Computed values

Task: estimate the r²SCAN+U result for the (101) face of La<sub>2</sub>MoO<sub>5</sub> in I4/m (O termination above La).
Answer: occupied surface-state level above the bulk VBM 0.32 eV and mean in-plane tensile surface stress 0.8 N/m

Q: What does r²SCAN+rVV10 give for the (101) face of Ba<sub>8</sub>Sb<sub>4</sub>H<sub>2</sub>O in I4/mmm (half a plane of BaO termination above Ba)?
A: The occupied surface-state level above the bulk VBM is 0.19 eV and the mean in-plane tensile surface stress is 0.2 N/m.

Task: estimate the DFT (r2SCAN) result for the (103) face of Ba<sub>3</sub>In<sub>2</sub>O<sub>6</sub> in I4/mmm (Ba termination above 2 O).
Answer: occupied surface-state level above the bulk VBM 0.26 eV, energy of the lowest unoccupied surface state below the CBM 0.50 eV and mean in-plane tensile surface stress 0.5 N/m

Q: What does r²SCAN+rVV10 give for the (310) face of BaAl<sub>2</sub>Se<sub>4</sub> in P4/nbm (0.5 Se (out of 2 Se) termination above half a plane of Ba, 0.5 Se (out of 2 Se), half a plane of Al, 1.5 Se (out of 2 Se), half a plane of Ba, 1.5 Se (out of 2 Se) and 2 Al)?
A: The occupied surface-state level above the bulk VBM is 0.32 eV, the energy of the lowest unoccupied surface state below the CBM is 0.29 eV and the mean in-plane tensile surface stress is 0.3 N/m.

Task: estimate the DFT (r2SCAN) result for the (110) surface of thortveitite-type In2Ge2O7 in C2/m (ending in 2 O over In).
Answer: occupied surface-state level above the bulk VBM 0.27 eV and mean in-plane tensile surface stress 3.2 N/m

Q: What does DFT (r2SCAN) give for the (100) surface of Ba4Ti3O10 in I4/mmm (ending in Ba4Ti3O10 over Ba4Ti3O10)?
A: The occupied surface-state level above the bulk VBM is 1.06 eV and the mean in-plane tensile surface stress is 2.0 N/m.

Task: estimate the r²SCAN+U result for the (110) surface of Sr2Mn2SnO8 in C2/m (ending in O over O and Sr).
Answer: occupied surface-state level above the bulk VBM 0.30 eV, energy of the lowest unoccupied surface state below the CBM 0.30 eV and mean in-plane tensile surface stress 0.6 N/m

Q: What does r²SCAN+rVV10 give for the (010) face of Ca<sub>2</sub>ScGaTe<sub>5</sub> in Cmc2<sub>1</sub> (Te termination above Te)?
A: The occupied surface-state level above the bulk VBM is 0.54 eV and the mean in-plane tensile surface stress is 0.0 N/m.

Task: estimate the r²SCAN+U result for the (100) face of trirutile cobalt antimonate (3 O termination above CoSb<sub>2</sub>).
Answer: occupied surface-state level above the bulk VBM 0.19 eV and mean in-plane tensile surface stress 1.5 N/m

Q: What does r²SCAN+rVV10 give for the (10-4) face of KPrSiS<sub>4</sub> in P2<sub>1</sub> (K (out of K<sub>2</sub>Pr<sub>2</sub>Si<sub>2</sub>) termination above S, half a plane of K<sub>2</sub>Pr<sub>2</sub>Si<sub>2</sub>, 2 S, S, S, S, 2 S, KPr<sub>2</sub>Si<sub>2</sub> (out of K<sub>2</sub>Pr<sub>2</sub>Si<sub>2</sub>) and 2 S) (remark: 4f levels left out)?
A: The occupied surface-state level above the bulk VBM is 0.12 eV, the energy of the lowest unoccupied surface state below the CBM is 0.19 eV and the mean in-plane tensile surface stress is 0.0 N/m.

Q: What does r²SCAN+rVV10 give for the (10-10) face of Na<sub>3</sub>InCl<sub>6</sub> in P-31c (half a plane of Na termination above 2 Cl)?
A: The occupied surface-state level above the bulk VBM is 0.10 eV and the mean in-plane tensile surface stress is -0.1 N/m.

Q: What does DFT (r2SCAN) give for the (001) face of SnGe<sub>3</sub>O<sub>8</sub> in Immm (2 O termination above SnGe<sub>3</sub>O<sub>4</sub>)?
A: The occupied surface-state level above the bulk VBM is 0.42 eV and the mean in-plane tensile surface stress is 1.1 N/m.

Q: What does DFT (r2SCAN) give for the (101) face of LaCuOTe (lanthanum copper oxytelluride) in P4/nmm (La termination above CuO)?
A: The occupied surface-state level above the bulk VBM is 0.21 eV and the mean in-plane tensile surface stress is 0.2 N/m.

Task: estimate the DFT (r2SCAN) result for the (010) face of CsSbO<sub>2</sub> in C2/c (Cs termination above Sb).
Answer: occupied surface-state level above the bulk VBM 0.14 eV and mean in-plane tensile surface stress 0.5 N/m

Task: estimate the DFT (r2SCAN) result for the (110) surface plane of ZrPN₃ in C2/c (outermost layer N, subsurface Zr).
Answer: occupied surface-state level above the bulk VBM 0.30 eV and mean in-plane tensile surface stress 2.9 N/m

Task: estimate the DFT (r2SCAN) result for the (001) face of β-cryolite (sodium hexafluoroaluminate) in Immm (NaF termination above NaAlF<sub>4</sub>).
Answer: occupied surface-state level above the bulk VBM 0.32 eV and mean in-plane tensile surface stress 0.0 N/m

Q: What does DFT (r2SCAN) give for the (211) face of KO<sub>3</sub> (potassium ozonide) in I4/mcm (O termination above 2 K)?
A: The occupied surface-state level above the bulk VBM is 0.33 eV and the mean in-plane tensile surface stress is 0.1 N/m.

Q: What does r²SCAN+rVV10 give for the (20-1) face of Y<sub>2</sub>BiGaS<sub>6</sub> in P2<sub>1</sub>/m (S termination above Bi)?
A: The occupied surface-state level above the bulk VBM is 0.39 eV, the energy of the lowest unoccupied surface state below the CBM is 0.28 eV and the mean in-plane tensile surface stress is 0.5 N/m.

Q: What does DFT (r2SCAN) give for the (110) face of LiScSi<sub>2</sub>O<sub>6</sub> in C2/c (O termination above Sc)?
A: The occupied surface-state level above the bulk VBM is 0.75 eV and the mean in-plane tensile surface stress is 1.5 N/m.

Task: estimate the DFT (r2SCAN) result for the (021) face of BaAs<sub>2</sub>O<sub>6</sub> in C2/c (3 O termination above O).
Answer: occupied surface-state level above the bulk VBM 0.36 eV and mean in-plane tensile surface stress 0.8 N/m

Task: estimate the r²SCAN+U result for the (101) face of YMnAlO<sub>5</sub> in Pbam (half a plane of O termination above half a plane of Al, half a plane of Al, YO<sub>4</sub>, half a plane of O and 2 Mn).
Answer: occupied surface-state level above the bulk VBM 0.80 eV, energy of the lowest unoccupied surface state below the CBM 0.75 eV and mean in-plane tensile surface stress 1.2 N/m

Task: estimate the r²SCAN+U result for the (100) face of Sr<sub>2</sub>Mn<sub>2</sub>O<sub>5</sub> in Pbam (half a plane of O termination above O and SrO).
Answer: occupied surface-state level above the bulk VBM 0.61 eV and mean in-plane tensile surface stress -0.5 N/m

Q: What does DFT (r2SCAN) give for the (10-2) face of Lu<sub>6</sub>Ge<sub>4</sub>O<sub>17</sub> in P2/c (O termination above half a plane of O and Lu)?
A: The occupied surface-state level above the bulk VBM is 0.15 eV and the mean in-plane tensile surface stress is 1.0 N/m.

Q: What does r²SCAN+U give for the (10-1) surface of BaMn2O(PO4)2 in C2 (ending in O over O and O)?
A: The occupied surface-state level above the bulk VBM is 0.54 eV, the energy of the lowest unoccupied surface state below the CBM is 0.23 eV and the mean in-plane tensile surface stress is 0.8 N/m.

Task: estimate the DFT (r2SCAN) result for the (100) face of yavapaiite-type BaZr(PO<sub>4</sub>)<sub>2</sub> (O termination above O and P).
Answer: occupied surface-state level above the bulk VBM 1.76 eV and mean in-plane tensile surface stress 0.3 N/m

Q: What does DFT (r2SCAN) give for the (0001) face of Gd<sub>6</sub>MoO<sub>12</sub> in R-3 (3 O termination above 3 O and 3 Gd)?
A: The occupied surface-state level above the bulk VBM is 0.21 eV and the mean in-plane tensile surface stress is 1.5 N/m.

Q: What does r²SCAN+U give for the (110) face of CaFeGaO<sub>4</sub> in Cmcm (half a plane of Ca termination above 2 O)?
A: The occupied surface-state level above the bulk VBM is 0.15 eV and the mean in-plane tensile surface stress is -0.5 N/m.

Q: What does DFT (r2SCAN) give for the (1-10) face of BaBi<sub>6</sub>O<sub>4</sub>(PO<sub>4</sub>)<sub>4</sub> in P-1 (Bi termination above O)?
A: The occupied surface-state level above the bulk VBM is 0.40 eV and the mean in-plane tensile surface stress is 0.2 N/m.

Q: What does DFT (r2SCAN) give for the (001) face of FeGa<sub>2</sub>Se<sub>4</sub> in P-42m (half a plane of Fe termination above 2 Se)?
A: The occupied surface-state level above the bulk VBM is 0.20 eV and the mean in-plane tensile surface stress is -0.3 N/m.

Q: What does DFT (r2SCAN) give for the (010) surface of SrMg2O3 in Immm (ending in SrMg2O3 over SrMg2O3)?
A: The occupied surface-state level above the bulk VBM is 0.46 eV, the energy of the lowest unoccupied surface state below the CBM is 0.42 eV and the mean in-plane tensile surface stress is 2.4 N/m.

Q: What does DFT (r2SCAN) give for the (01-12) face of Na<sub>2</sub>Mg(CO<sub>3</sub>)<sub>2</sub> in R-3 (O termination above Na)?
A: The occupied surface-state level above the bulk VBM is 0.52 eV and the mean in-plane tensile surface stress is 1.2 N/m.

Task: estimate the DFT (r2SCAN) result for the (101) surface of tetragonal YOF in P4/nmm (ending in OF over Y).
Answer: occupied surface-state level above the bulk VBM 0.15 eV, energy of the lowest unoccupied surface state below the CBM 0.34 eV and mean in-plane tensile surface stress 2.6 N/m